Crystal, Space group, System, Method, Conduction-band effective mass [mₑ]
γ-glycine (C2H5NO2), P31, at 4 GPa, rVV10, 2.15